{"formula": "MgInNO", "sg": "No. 26", "xc": "PBEsol", "remark": "without LO-TO splitting", "highest zone-center phonon [cm⁻¹]": 584}
{"formula": "CsYBiH", "sg": "No. 156", "xc": "r²SCAN+D3(BJ)-ATM", "remark": "without LO-TO splitting", "highest zone-center phonon [cm⁻¹]": 1269}
{"formula": "Hf2CdC", "sg": "No. 160", "xc": "PBEsol", "remark": "without LO-TO splitting", "highest zone-center phonon [cm⁻¹]": 613}
{"formula": "TiHg", "sg": "Pmma", "xc": "HSE06", "remark": "without LO-TO splitting", "highest zone-center phonon [cm⁻¹]": 234}
{"formula": "RbIr2As2", "sg": "No. 139", "xc": "r2SCAN", "remark": "without LO-TO splitting", "highest zone-center phonon [cm⁻¹]": 261}
{"formula": "HfCu2", "sg": "P6/mmm", "case": "+1.5% biaxial strain in the (0001) plane", "xc": "PET-OMat-S (machine-learned potential)", "remark": "without LO-TO splitting", "highest zone-center phonon [cm⁻¹]": 217}
{"formula": "LaOBr", "sg": "No. 129", "case": "0.5 GPa", "xc": "LDA+SOC", "remark": "without LO-TO splitting", "highest zone-center phonon [cm⁻¹]": 453}
{"formula": "RbLi2H3", "sg": "Immm", "xc": "PET-MAD-S 1.6 (machine-learned potential)", "remark": "without LO-TO splitting", "highest zone-center phonon [cm⁻¹]": 994}
{"formula": "BaCu2As2", "sg": "P4/nmm", "case": "on the lattice of BaCu2Sb2", "xc": "HISS", "remark": "without LO-TO splitting", "highest zone-center phonon [cm⁻¹]": 141}
{"formula": "AuZn4", "sg": "No. 139", "xc": "MACE-MPA-0 (machine-learned potential)", "remark": "without LO-TO splitting", "highest zone-center phonon [cm⁻¹]": 171}
{"formula": "InGaAsBi", "sg": "No. 115", "xc": "PET-OMat-S (machine-learned potential)", "remark": "without LO-TO splitting", "highest zone-center phonon [cm⁻¹]": 203}
{"formula": "KLi2BiS4", "sg": "I-42m", "xc": "SevenNet-0 (machine-learned potential)", "remark": "without LO-TO splitting", "highest zone-center phonon [cm⁻¹]": 283}
{"formula": "CoCu", "sg": "No. 221", "xc": "PBEsol", "remark": "without LO-TO splitting", "highest zone-center phonon [cm⁻¹]": 281}
{"formula": "SnO", "sg": "No. 29", "case": "6 GPa", "xc": "r²SCAN+rVV10", "remark": "without LO-TO splitting", "highest zone-center phonon [cm⁻¹]": 493}
{"formula": "Sb6S3Se2Te4", "sg": "No. 8", "case": "1.5 GPa", "xc": "rVV10", "remark": "without LO-TO splitting", "highest zone-center phonon [cm⁻¹]": 233}
{"formula": "As2S3", "sg": "No. 62", "case": "keeping the Sb2S3 lattice", "xc": "PET-OMat-S+D3(BJ) (machine-learned potential)", "remark": "without LO-TO splitting", "highest zone-center phonon [cm⁻¹]": 384}
{"formula": "L12 TiCo3", "sg": "Pm-3m", "xc": "PBEsol", "remark": "without LO-TO splitting", "highest zone-center phonon [cm⁻¹]": 284}
{"formula": "Ti3Pt", "sg": "No. 223", "xc": "rVV10", "remark": "without LO-TO splitting", "highest zone-center phonon [cm⁻¹]": 312}
{"formula": "AgIO3", "sg": "No. 160", "xc": "r²SCAN+D4", "remark": "without LO-TO splitting", "highest zone-center phonon [cm⁻¹]": 743}
{"formula": "MnRh", "sg": "No. 51", "xc": "HSE06", "remark": "not the ground state; doubtful; without LO-TO splitting", "highest zone-center phonon [cm⁻¹]": 264}
{"formula": "B2 PdAl", "sg": "No. 221", "xc": "HSE06", "remark": "without LO-TO splitting", "highest zone-center phonon [cm⁻¹]": 228}
{"formula": "LaAgGa6", "sg": "P4/mmm", "xc": "PBEsol", "remark": "without LO-TO splitting", "highest zone-center phonon [cm⁻¹]": 253}
{"formula": "In4BiSb2Se", "sg": "I-42m", "case": "+2% biaxial strain in the (100) plane, other dimensions held", "xc": "PET-OMAD-S (machine-learned potential)", "remark": "without LO-TO splitting", "highest zone-center phonon [cm⁻¹]": 166}
{"formula": "Y2LaCu", "sg": "No. 99", "xc": "PET-OMat-S (machine-learned potential)", "remark": "without LO-TO splitting", "highest zone-center phonon [cm⁻¹]": 129}
{"formula": "W2Ta", "sg": "No. 63", "case": "keeping the W2Mo lattice", "xc": "PBEsol", "remark": "without LO-TO splitting", "highest zone-center phonon [cm⁻¹]": 233}
{"formula": "Na2LiP", "sg": "P63/mmc", "xc": "PET-MAD-S 1.6+D3(BJ) (machine-learned potential)", "remark": "without LO-TO splitting", "highest zone-center phonon [cm⁻¹]": 352}
{"formula": "Li2Nb2Se3S", "sg": "No. 156", "case": "under uniaxial strain of -1.5% in the [11-20] direction", "xc": "HSE06", "remark": "without LO-TO splitting", "highest zone-center phonon [cm⁻¹]": 427}
{"formula": "K2TiTeO6", "sg": "Fm-3m", "xc": "MACE-MPA-0 (machine-learned potential)", "remark": "without LO-TO splitting", "highest zone-center phonon [cm⁻¹]": 741}
{"formula": "Sn3Ge4C", "sg": "P3m1", "xc": "GFN1-xTB (tight binding)", "remark": "without LO-TO splitting", "highest zone-center phonon [cm⁻¹]": 672}
{"formula": "Cu3AgCl4", "sg": "No. 121", "case": "+1.6% (001) biaxial strain, out-of-plane dimension fixed", "xc": "GFN1-xTB (tight binding)", "remark": "without LO-TO splitting", "highest zone-center phonon [cm⁻¹]": 240}
{"formula": "HfPtCuSi2", "sg": "No. 119", "xc": "rev-vdW-DF2", "remark": "without LO-TO splitting", "highest zone-center phonon [cm⁻¹]": 550}
{"formula": "W2NiAl3", "sg": "No. 166", "case": "under uniaxial strain of -1.5% in the [0001] direction", "xc": "PBEsol", "remark": "without LO-TO splitting", "highest zone-center phonon [cm⁻¹]": 597}